DFT results

Compound & Case & Functional & Remark & E_vac − E_F [eV] \\
\hline
CuO (cupric oxide) & 2D sheet & DFT (LDA) & - & 5.57 \\
TaWS3Se & sheet, +1% uniaxial strain in its plane, at right angles to a shortest lattice vector & r2SCAN+rVV10 & doubtful & 5.79 \\
NbWTe4 & 2D sheet, +3% uniaxial strain in its plane, at right angles to a shortest lattice vector & r2SCAN+rVV10 & - & 5.11 \\
V2FeO6 & 2D sheet & DFT-PBEsol & - & 6.57 \\
Hf2Zr2Se4Te3S & 2D sheet, -2% uniaxial strain along a shortest lattice vector & DFT-PBE & doubtful & 4.93 \\
TiSnSe4 & 2D sheet, +1% biaxial strain in its plane & DFT-PBEsol & - & 5.82 \\
HfVTe4 & sheet & DFT-PBE & - & 4.75 \\
TaWTe4 & 2D sheet, +1% biaxial strain in its plane & DFT-PBEsol & - & 4.94 \\
MoReS4 & 2D sheet, -3% biaxial strain in its plane & DFT-PBEsol & - & 4.48 \\
MoZrS4 & 2D sheet & DFT (LDA) & - & 6.12 \\
CoTe2 (cobalt ditelluride) & 2D sheet & DFT-PBE & - & 4.91 \\
Bi3Se4 & 2D sheet & PBEsol+D3(BJ) & - & 4.57 \\
TiSSe & 2D sheet & rSCAN & doubtful & 5.53 \\
TaS2 (tantalum disulfide) & 2D sheet & DFT-PBEsol & - & 5.98 \\
NiSe (nickel selenide) & 2D sheet & DFT-r2SCAN & - & 4.65 \\
HfTaSe4 & 2D sheet, +1.5% biaxial strain in its plane & PBEsol+SOC & - & 4.94 \\